First-principles data

| formula | system | method | remark | energy of the final state relative to the neutral dangling bond alone, H2 in the gas and an electron at the conduction edge of Si0.75Ge0.25 [eV] |
|---|---|---|---|---|
| SiO2/Si0.75Ge0.25(001) strained to Si | Si dangling bond (backed by two Si and one Ge, a centre of the Pb family) near the interface, 0.9 Å into the Si0.75Ge0.25 from interface 1, total charge -1, reaction: Si-H + H in a bond of the channel → bare Si + H2 | r2SCAN meta-GGA | one path at one site in one model; the bonds that change differ from those named; the products have a lower arrangement; the same calculation in HSE06 missed its lab check | -0.02 |